Simulation summary

DFT-LDA gives a neutral vacant hafnium site (14-fold site) in Hf6NiSb2 [P31m, No. 157] (supercell of 27 atoms) a near-Fermi-level density of states (DOS, window half-width ≈ 0.4 eV) of 0.764 states/eV per atom.

AM05 gives a neutral carbon-on-silicon antisite (site 2 of 4) in CSi4 [C2/m, No. 12] (supercell of 30 atoms) a near-Fermi-level density of states (DOS, window half-width ≈ 0.4 eV) of 0.097 states/eV per atom.

GGA-PBE predicts that ScRuP [P-62m, No. 189] has a near-Fermi-level density of states (DOS, window half-width ≈ 0.4 eV) of 0.381 states/eV per atom.

GGA-PBE gives HfTa2Si9C12 [P31m, No. 157] a near-Fermi-level density of states (DOS, window half-width ≈ 0.4 eV) of 0.202 states/eV per atom and an alloy formation enthalpy from the P3m1 parent compounds TaSi3C4 and HfSi3C4 of 0.825 meV/atom.

GGA-PBEsol gives a neutral vacant germanium site (site 2 of 2) in Si2CGe [Pm, No. 6] (supercell of 32 atoms) a near-Fermi-level density of states (DOS, window half-width ≈ 0.4 eV) of 0.202 states/eV per atom.

GGA-PBEsol gives S substituting for P in MoP [P3m1] (1 in 18) a near-Fermi-level density of states (DOS, window half-width ≈ 0.4 eV) of 0.396 states/eV per atom.

GGA-PBE gives Hf3ScN4 [Pm-3m, No. 221] (remark: doubtful) a near-Fermi-level density of states (DOS, window half-width ≈ 0.4 eV) of 0.268 states/eV per atom.

PBE+D3(BJ) gives Sb substituting for Te in MoReS3Te [P3m1] (1 in 4) a near-Fermi-level density of states (DOS, window half-width ≈ 0.4 eV) of 0.277 states/eV per atom.